{"formula": "CaY3Al8", "sg": "R3m", "xc": "MACE-MPA-0 (machine-learned potential)", "lowest optical phonon at the zone centre (negative if imaginary) [cm⁻¹]": 95.84}
{"formula": "C10H8Br2Fe", "sg": "P21", "xc": "rVV10", "lowest optical phonon at the zone centre (negative if imaginary) [cm⁻¹]": 28.20}